{"formula": "monoclinic Al2TeS2", "sg": "#9", "xc": "vdW-DF-cx", "remark": "doubtful: it includes the strain energy of another functional's geometry", "formation energy referenced to the Cc phases of Al2Te3 and Al2S3 [meV/atom]": 41.42}